Within DFT (r2SCAN), the (11-1) surface of La2CuS4 (P21/c) (ending in S over Cu (out of CuS), S (out of CuS), S, La, S, La and S) is found to have an outer atoms move out from slab middle (S) of -0.76 Å.
Within r2SCAN+rVV10, a Ge<sub>4</sub>SSe<sub>3</sub>(1-12) slab (P-1) (SeS termination above 2 Se and 4 Ge) is found to have a computed gap at face of 0.99 eV.
A Mo<sub>Sb</sub> center in Cl<sub>8</sub>CsH<sub>2</sub>Sb (P-1) was studied in DD-RSH-CAM, where its transition level above valence band (+1/0) equals 1.57 eV, its transition level below conduction band (+1/0) equals 3.92 eV, its transition level above valence band (0/-1) equals 3.42 eV and its transition level below conduction band (0/-1) equals 2.07 eV.
A dilute Sc solute in NiSi (Pmmn) was studied in DFT (r2SCAN) (remark: it replaces Si; with a chemical potential of -0.16 eV for the replaced atom), where its heat of solution from its element equals 0.06 eV.
A configurationally random alloy of Mo<sub>x</sub>Si<sub>1−x</sub>Te<sub>2</sub> (x = 0.933) (P6<sub>3</sub>/mmc) was studied in r2SCAN+rVV10, where its mixing energy equals 29.1 meV/atom, its interaction parameter equals 1.402 eV per shared site, its density equals 7.42 g/cm³ and its volume above Vegard's law equals 0.4 %.
Within DFT (r2SCAN), the (001) surface plane of strontium nitride (SrN<sub>2</sub>) (I4/mmm) (N termination above Sr) is found to have a surface energy of 0.62 J/m².
Within DFT (r2SCAN), the (112) surface plane of iron boride (FeB) (I4<sub>1</sub>/amd) (B termination above Fe) is found to have a tensile surface stress averaged over directions of 5.0 N/m.
Within r2SCAN+rVV10, a Mo<sub>2</sub>SSe<sub>3</sub>(0001) slab (P-6m2) (S termination above Mo, from the bulk band edges) is found to have an electron affinity of 4.91 eV.
Within DFT (r2SCAN), the (110) surface plane of Fe-Pt compound Fe<sub>3</sub>Pt (Fm-3m) (Fe<sub>3</sub>Pt termination above Fe<sub>3</sub>Pt) is found to have a moment within spheres of topmost atoms (Pt) of 0.46 μB.
Within r2SCAN+rVV10 with HSE06 band edges, a Co<sub>i</sub> center in 2H-S<sub>2</sub>W (defect formation energy minimized over growth conditions) is found to have a formation energy with Fermi level at valence band top (charge +2) of 1.20 eV, a formation energy with Fermi level at valence band top (charge +1) of 0.93 eV, a formation energy with Fermi level at valence band top (charge 0) of 1.52 eV and a formation energy with Fermi level at valence band top (charge -1) of 2.41 eV.
Within r2SCAN+U, the (01-12) surface plane of indium chromium fluoride (InCrF<sub>6</sub>) (R-3) (F termination above 2 F) is found to have a filled surface states above valence top of 0.82 eV, an empty surface states below conduction bottom of 0.14 eV and a tensile surface stress averaged over directions of 0.4 N/m.
Within DFT (r2SCAN), a V<sub>Sr</sub><sup>0</sup> center in quasi-skutterudite Ir<sub>4</sub>Sn<sub>13</sub>Sr<sub>3</sub> (Sr-rich limit) (remark: Another defect let the crystal relax to a form that is 3 meV per atom lower, so the crystal may be unstable, though in a metal so small a gain may come from the sampling of k-points) is found to have a unrelaxed formation energy of 3.41 eV and a change of net moment of 0.0 μB.
a Ga<sub>2</sub>GeS(101) slab (I-42d) (a half layer of Ga termination above Ge, Ga and Ge, from the bulk band edges) was studied in hybrid DFT (HSE06), where its ionization potential equals 5.11 eV.
Within r2SCAN with HSE06 band edges, a Tb<sub>Ca</sub> center in calcium scandium sulfide (CaSc<sub>2</sub>S<sub>4</sub>) (Pnma) (defect formation energy minimized over growth conditions) is found to have a formation energy with Fermi level at valence band top (charge +1) of -1.85 eV and a formation energy with Fermi level at valence band top (charge 0) of 0.39 eV.
a Cs<sub>3</sub>NaPt<sub>2</sub>(CN)<sub>8</sub>·3H<sub>2</sub>O(010) slab (C2/c) (Pt<sub>2</sub>C<sub>8</sub>N<sub>6</sub> termination above 2 N, from the bulk band edges) was studied in hybrid DFT (HSE06), where its ionization potential equals 6.95 eV.
Within hybrid DFT (HSE06), a Ho<sub>2</sub>O<sub>14</sub>S<sub>2</sub>Te<sub>2</sub>Zn(010) slab (P-1) (O termination above O and OTe, from the bulk band edges) (remark: 4f levels left out) is found to have an ionization potential of 8.45 eV.
a 211 MAX phase AlCTa<sub>2</sub>(10-11) slab (a half layer of C termination above Al) was studied in DFT (r2SCAN), where its work function equals 4.36 eV.
The P<sub>Si</sub>–H<sub>i</sub> pair in quartz (O<sub>2</sub>Si) (P3<sub>2</sub>21) was studied in hybrid DFT (HSE06), where its binding energy (positive if they attract) (Fermi level at mid-gap) equals -0.33 eV and its binding energy (positive if they attract) (between neutral defects) equals 3.86 eV.
Mg1 P1 S2 Se1 (C2/m) was studied in r2SCAN+rVV10, where its exfoliation energy equals 14.2 meV/Å², its exfoliation energy equals 47 meV/atom, its exfoliation energy from a better stacking equals 14.7 meV/Å², its layer ionisation energy equals 6.58 eV and its layer electron affinity equals 3.64 eV.
A random alloy of Zr5Pt0.75Sb2.25 (P63/mcm) was studied in DFT (r2SCAN), where its volume equals 22.0 Å³ per atom.
an As<sub>4</sub>KN<sub>3</sub>O<sub>6</sub>(0001) slab (P6/mmm) (a half layer of K termination above 3 O) was studied in DFT (r2SCAN), where its outer atoms move out from slab middle (K) equals -0.60 Å.
Within r2SCAN with HSE06 band edges, a Ti<sub>i</sub> center in anatase (O<sub>2</sub>Ti) (remark: further charges may be stable) is found to have a transition level above valence band (+4/+3) of 3.28 eV and a transition level below conduction band (+4/+3) of 0.36 eV.
A C<sub>P</sub> center in AsMg<sub>2</sub>P<sub>3</sub>Si<sub>2</sub> (C2) (site multiplicity 2, Wyckoff letter b, coordinates 0, 0.72, 0.5) was studied in r2SCAN with HSE06 band edges, where its transition level above valence band (0/-1) equals 0.09 eV and its transition level below conduction band (0/-1) equals 1.84 eV.
Within r2SCAN+rVV10, the (001) surface of Ag2HgGeSe4 (I-42m) (ending in half a plane of Ag over 2 Se) is found to have a surface energy of 0.34 J/m².
Within DFT (r2SCAN), a C15 LaPt<sub>2</sub>(111) slab (Fd-3m) (a half layer of Pt termination above La) is found to have a tensile surface stress averaged over directions of 2.6 N/m.
O vacancy (V<sub>O</sub>) diffusion in indium ruthenium oxide (InRuO<sub>4</sub>) (P2<sub>1</sub>/c) (ion charge: -2, path: the easiest that leads in all three directions) was studied in r2SCAN on a learned potential's paths, where its migration barrier in all three directions equals 1.78 eV.
N on Se's site in Cu2Al2Se3S (C2) (site 4c at 0.25 0.73 0.75, in the growth that favours it most) was studied in r2SCAN with HSE06 band edges (remark: further charges may be stable), where its formation energy with Fermi level in mid gap equals 1.50 eV.
The (001) surface plane of iridium germanide (Ir<sub>4</sub>Ge<sub>5</sub>) (P-4c2) (a half layer of IrGe<sub>2</sub> termination above Ir, from the bulk band edges) was studied in hybrid DFT (HSE06), where its electron affinity equals 4.30 eV.
Y on Hf's site next to Zr on Hf's site in monoclinic HfO2 (P21/c) was studied in hybrid DFT (HSE06) (remark: the host may rearrange around Y_Hf(+1)), where its binding energy (positive if they attract) (Y_Hf(+1) + Zr_Hf(0) → Y_Hf–Zr_Hf(+1)) equals -0.02 eV.
Within r2SCAN+U, a perovskite F<sub>3</sub>KNi(100) slab (KF termination above NiF<sub>2</sub> and, on the other side, NiF<sub>2</sub> termination above KF) is found to have a mean surface energy of 0.60 J/m², a filled surface states above valence top of 0.15 eV, an empty surface states below conduction bottom of 0.69 eV and a mean tensile surface stress averaged over directions of 1.1 N/m.
A V<sub>Ag</sub> center in kesterite Ag<sub>2</sub>Se<sub>4</sub>SiZn (direct coordinates 0 0.5 0.25, Wyckoff symbol 2c) was studied in hybrid DFT (HSE06), where its transition level above valence band (0/-1) equals 0.09 eV and its transition level below conduction band (0/-1) equals 1.88 eV.
Nd on Cu's site in CuGa2AsTe2 (I-4m2) (in the growth that favours it most) was studied in r2SCAN+rVV10 with HSE06 band edges (remark: further charges may be stable), where its formation energy with Fermi level at valence band top (charge +2) equals 2.07 eV, its formation energy with Fermi level at valence band top (charge +1) equals 2.67 eV and its formation energy with Fermi level at valence band top (charge 0) equals 3.33 eV.